Calculations on gaseous SnF3Cl (name: chlorotrifluorotin) with r2SCAN-D4//ωB97X-D3(BJ) (remark: not checked against measurements) yield a vertical ionization energy of 12.89 eV, an adiabatic ionization energy of 12.36 eV, an E(neutral) − E(anion) with both at the neutral equilibrium geometry of 1.38 eV, an EA_ad of 2.61 eV and an E(neutral) − E(anion) at the anion's equilibrium geometry of 3.86 eV.
Calculations on an Ir-for-Ga substitution in monoclinic ZnGaInO4 [P2/m] (Ga and Zn ordered in rows, charge +3, spin 1/2, about Cs symmetry, nucleus: O with 1 Ir at 1.79 Å, 1 Ga at 2.10 Å and 1 Zn at 2.22 Å, 1.79 Å from the atom with the most spin, mean of 2 alike) with r2SCAN on HSE06 geometries yield a nuclear quadrupole coupling constant of ¹⁷O of 7.54 MHz and a spin-up minus spin-down electron count in the atom's Voronoi cell of 0.145 electrons.